Simulation summary

## trigonal MnAuNbS4 [P3m1]
r2SCAN+rVV10 results
theoretical density: 6.04 g/cm^3
formation energy with respect to competing phases: 24 meV atom⁻¹
energy of cohesion: 4.63 eV atom⁻¹
density of states at the Fermi level: 0.39 per eV per atom